First-principles data

PBEsol (partly with r²SCAN force constants) + T-matrix run on Ge-I, tungsten on a lattice site (WGe), uncharged, 2 unpaired e⁻ (remark: not checked against measurements; leaves out scattering by the defect's spin or reorientation; from a small supercell, whose images affect the defect strongly; the host's gap nearly or wholly closes in this functional) finished: ν_res, lowest resonant scattering frequency of phonons, sharp or broad, from phase shifts = 1.6 THz
PBEsol (partly with r²SCAN force constants) + T-matrix run on α-GaN, boron interstitial defect (B_i), defect charge of +1 (remark: not checked against measurements; the defect's scattering is probably a little low; a charged defect's resonance can depend on the cell's size) finished: ν_res, lowest resonant scattering frequency of phonons, sharp or broad, from phase shifts = 3.8 THz
r²SCAN + T-matrix run on MgO [Fm-3m], oxygen-site phosphorus (PO), zero net charge, N↑ − N↓ = 1 (remark: not checked against measurements; leaves out scattering by the defect's spin or reorientation; the change in the bonds probably reaches beyond the atoms calculated) finished: ν_res, lowest resonant scattering frequency of phonons, sharp or broad, from phase shifts = 5.9 THz
HSE06 (partly with r²SCAN force constants) + T-matrix run on zinc-blende AlP, aluminum-site zirconium (ZrAl), defect charge of +1 (remark: not checked against measurements; the defect's scattering is probably a little low; a charged defect's resonance can depend on the cell's size; from a small supercell, whose images affect the defect strongly) finished: ν_res, lowest resonant scattering frequency of phonons, sharp or broad, from phase shifts = 2.5 THz
r²SCAN + T-matrix run on baddeleyite (ZrO2), oxygen-site arsenic (AsO), As relaxed away from the three-coordinate oxygen site, resembling a vacancy–interstitial complex, +5 charge state (remark: not checked against measurements; the defect's scattering is probably a little low; a charged defect's resonance can depend on the cell's size; the host's anharmonic force constants fit less well than usual) finished: ν_res, lowest resonant scattering frequency of phonons, sharp or broad, from phase shifts = 1.9 THz
PBEsol (partly with r²SCAN force constants) + T-matrix run on bixbyite In2O3 [Ia-3], oxygen-site phosphorus (PO), charge state +1, P relaxed off-center (remark: not checked against measurements; the defect's scattering is probably a little low; a charged defect's resonance can depend on the cell's size) finished: ν_res, lowest resonant scattering frequency of phonons, sharp or broad, from phase shifts = 2.1 THz
r²SCAN + T-matrix run on zinc-blende BP [F-43m], boron-site aluminum (AlB), zero net charge (remark: not checked against measurements) finished: ν_res, lowest resonant scattering frequency of phonons, sharp or broad, from phase shifts = 6.2 THz
r²SCAN + T-matrix run on cubic diamond (C), tellurium on a lattice site (TeC), -1 charge state, spin 1/2, Te relaxed off-center (remark: not checked against measurements; leaves out scattering by the defect's spin or reorientation) finished: ν_res, lowest resonant scattering frequency of phonons, sharp or broad, from phase shifts = 5.5 THz
HSE06 (partly with r²SCAN force constants) + T-matrix run on zinc-blende GaAs, magnesium interstitial defect (Mg_i), defect charge of +2 (remark: not checked against measurements; the defect's scattering is probably a little low; a charged defect's resonance can depend on the cell's size) finished: ν_res, lowest resonant scattering frequency of phonons, sharp or broad, from phase shifts = 3.5 THz
PBEsol (partly with r²SCAN force constants) + T-matrix run on zinc-blende InAs, arsenic-site phosphorus (PAs), zero net charge (remark: not checked against measurements; the host's gap nearly or wholly closes in this functional) finished: ν_res, lowest resonant scattering frequency of phonons, sharp or broad, from phase shifts = 2.2 THz
HSE06 (partly with r²SCAN force constants) + T-matrix run on 4H-SiC [P63mc], silicon-site lead (PbSi), 4H phase, neutral defect on the Si h site (remark: not checked against measurements; from a small supercell, whose images affect the defect strongly) finished: ν_res, lowest resonant scattering frequency of phonons, sharp or broad, from phase shifts = 3.4 THz
HSE06 (partly with r²SCAN force constants) + T-matrix run on zinc-blende InP [F-43m], indium-site tungsten (WIn), zero net charge, N↑ − N↓ = 1 (remark: not checked against measurements; leaves out scattering by the defect's spin or reorientation; from a small supercell, whose images affect the defect strongly) finished: ν_res, lowest resonant scattering frequency of phonons, sharp or broad, from phase shifts = 3.0 THz
r²SCAN + T-matrix run on ZnTe [F-43m], tellurium-site nitrogen (NTe), defect charge of -1 (remark: not checked against measurements; the defect's scattering is probably a little low; a charged defect's resonance can depend on the cell's size) finished: ν_res, lowest resonant scattering frequency of phonons, sharp or broad, from phase shifts = 2.4 THz
PBEsol (partly with r²SCAN force constants) + T-matrix run on β-Ga2O3 [C2/m], gallium-site aluminum (AlGa), Ga(tet) site, q = 0 (remark: not checked against measurements) finished: ν_res, lowest resonant scattering frequency of phonons, sharp or broad, from phase shifts = 5.1 THz
PBEsol (partly with r²SCAN force constants) + T-matrix run on AlSb [F-43m], Ge on Al's site, charge -1, Ge relaxed off the site, like an interstitial beside a vacancy (remark: not checked against measurements; the defect's scattering is probably a little low; a charged defect's resonance can depend on the cell's size; from a small supercell, whose images affect the defect strongly) finished: ν_res, lowest resonant scattering frequency of phonons, sharp or broad, from phase shifts = 2.2 THz
PBEsol (partly with r²SCAN force constants) + T-matrix run on diamond cubic Si [Fd-3m], arsenic interstitial defect (As_i), defect charge of +1 (remark: not checked against measurements; from a small supercell, whose images affect the defect strongly) finished: ν_res, lowest resonant scattering frequency of phonons, sharp or broad, from phase shifts = 2.5 THz
HSE06 (partly with r²SCAN force constants) + T-matrix run on ZnInGaO4 [R3m], zinc-site antimony (SbZn), ordered approximant, net defect charge +3 e (remark: not checked against measurements; the defect's scattering is probably a little low; a charged defect's resonance can depend on the cell's size; the real, disordered material conducts heat much less well) finished: ν_res, lowest resonant scattering frequency of phonons, sharp or broad, from phase shifts = 2.4 THz
PBEsol (partly with r²SCAN force constants) + T-matrix run on α-Al2O3 [R-3c], fluorine interstitial defect (F_i), defect charge of -1 (remark: not checked against measurements; the defect's scattering is probably a little low; a charged defect's resonance can depend on the cell's size) finished: ν_res, lowest resonant scattering frequency of phonons, sharp or broad, from phase shifts = 5.1 THz
r²SCAN + T-matrix run on rutile SnO2 [P42/mnm], tin-site gold (AuSn), defect charge of +1 (remark: not checked against measurements; the defect's scattering is probably a little low; a charged defect's resonance can depend on the cell's size) finished: ν_res, lowest resonant scattering frequency of phonons, sharp or broad, from phase shifts = 4.1 THz
HSE06 (partly with r²SCAN force constants) + T-matrix run on cubic boron arsenide, zinc atom occupying a boron lattice site, defect charge of -1 (remark: not checked against measurements) finished: ν_res, lowest resonant scattering frequency of phonons, sharp or broad, from phase shifts = 3.5 THz
r²SCAN + T-matrix run on GaSb-I, copper interstitial defect (Cu_i), defect charge of +1 (remark: not checked against measurements; the defect's scattering is probably a little low; a charged defect's resonance can depend on the cell's size) finished: ν_res, lowest resonant scattering frequency of phonons, sharp or broad, from phase shifts = 1.5 THz
r²SCAN + T-matrix run on baddeleyite-type HfO2, oxygen-site sulfur (SO), 3-coordinated O site, charge-neutral, S off-centre (remark: not checked against measurements; the host's anharmonic force constants fit less well than usual) finished: ν_res, lowest resonant scattering frequency of phonons, sharp or broad, from phase shifts = 5.6 THz
PBEsol (partly with r²SCAN force constants) + T-matrix run on zinc-blende Ge0.5Si0.5, germanium-site manganese (MnGe), neutral defect with 3 unpaired electrons, host modeled as ordered (remark: not checked against measurements; leaves out scattering by the defect's spin or reorientation; rough, as its electronic state depends on the k-points; the real, disordered material conducts heat much less well) finished: ν_res, lowest resonant scattering frequency of phonons, sharp or broad, from phase shifts = 1.3 THz
HSE06 (partly with r²SCAN force constants) + T-matrix run on BN [F-43m], V_B, defect charge of -3 (remark: not checked against measurements; the defect's scattering is probably a little low; a charged defect's resonance can depend on the cell's size; a lower structure may have been missed; this charge state may not be the stable one) finished: ν_res, lowest resonant scattering frequency of phonons, sharp or broad, from phase shifts = 19 THz
HSE06 (partly with r²SCAN force constants) + T-matrix run on α-BeO, beryllium-site boron (BBe), defect charge of +1 (remark: not checked against measurements; the defect's scattering is probably a little low; a charged defect's resonance can depend on the cell's size) finished: ν_res, lowest resonant scattering frequency of phonons, sharp or broad, from phase shifts = 17 THz
PBEsol (partly with r²SCAN force constants) + T-matrix run on 2H-AlN, platinum interstitial defect (Pt_i), zero net charge (remark: not checked against measurements) finished: ν_res, lowest resonant scattering frequency of phonons, sharp or broad, from phase shifts = 1.6 THz
PBEsol (partly with r²SCAN force constants) + T-matrix run on rutile GeO2 [P42/mnm], germanium-site antimony (SbGe), defect charge of +1 (remark: not checked against measurements; the defect's scattering is probably a little low; a charged defect's resonance can depend on the cell's size) finished: ν_res, lowest resonant scattering frequency of phonons, sharp or broad, from phase shifts = 4.4 THz
r²SCAN + T-matrix run on wurtzite ZnO, hydrogen interstitial defect (H_i), defect charge of +1 (remark: not checked against measurements; the defect's scattering is probably a little low; a charged defect's resonance can depend on the cell's size; rough, as an atom is too loosely held to be harmonic) finished: ν_res, lowest resonant scattering frequency of phonons, sharp or broad, from phase shifts = 1.6 THz
PBEsol (partly with r²SCAN force constants) + T-matrix run on β-Si3N4 [P63/m], nitrogen-site arsenic (AsN), 6h N site, q = -2, As in an off-site configuration (remark: not checked against measurements; the defect's scattering is probably a little low; a charged defect's resonance can depend on the cell's size; this method makes the pure crystal's conductivity far too high) finished: ν_res, lowest resonant scattering frequency of phonons, sharp or broad, from phase shifts = 3.2 THz